Crystal	Symmetry	System	Theory	Result
Al7GaN8	Cm	substitutional C on the Al site, ordered alloy, Wyckoff position 4b, coordinated by 4 N at an average distance of 1.89 Å	DFT (r2SCAN)	Q_Bader(C), q = -2 -0.12 e; Q_Bader(C), q = -3 -0.42 e
zircon-type ZrSiO4	-	C at an interstitial site	DFT (r2SCAN)	Q_Bader(C), q = +4 2.08 e; Q_Bader(C), q = +2 1.01 e; Q_Bader(C), q = 0 -0.17 e; Q_Bader(C), q = -1 -0.72 e; Q_Bader(C), q = -2 -1.21 e
Al2SbAs	P-4m2	substitutional C on the As site, alloy with an ordered atomic arrangement	r2SCAN+rVV10	Q_Bader(C), q = -1 -2.91 e